Fe on Si's site in 3C-SiC (F-43m) was studied in DD-RSH-CAM, where its shortest Fe–C bond length, q = -1 equals 2.02 Å and its magnitude of the Fe displacement from its lattice site for defect charge -1 equals 0.00 Å.